{"compound": "FeIr intermetallic", "space_group": "R3̄m, no. 166", "method": "GGA-PBEsol", "a [Å]": 2.651, "lattice constant c [Å]": 12.62, "density ρ [g cm⁻³]": 16.08, "⟨dNN⟩ [Å]": 2.602, "shortest bond length from Fe to its first coordination sphere [Å]": 2.602, "largest Fe–ligand distance in the first coordination shell [Å]": 2.651}
{"compound": "hafnium titanium aluminum nitride Hf₂Ti₂AlN₃", "space_group": "P3̄m1, no. 164", "system": "+1.5% (0001) biaxial strain, out-of-plane dimension fixed", "method": "GGA-PBEsol", "near-Fermi-level density of states (DOS, window half-width ≈ 0.4 eV) [states/eV per atom]": 0.308, "E(ε) − E(0) [meV atom⁻¹]": 8.232, "average in-plane stress (tensile positive) [GPa]": 7.172}
{"compound": "lanthanum palladium nickel oxide La₄PdNiO₈", "space_group": "C2/m, no. 12", "system": "external pressure of 3 GPa", "method": "GGA-PBE", "remark": "not the ground state", "net magnetization [μB per atom]": 0.1}
{"compound": "2H-CuGaO2", "space_group": "P63/mmc", "method": "rev-vdW-DF2", "calculated bandgap energy [eV]": 0.6, "measured": "CuGaO2 (delafossite): optical gap 3.6 eV (direct absorption edge)"}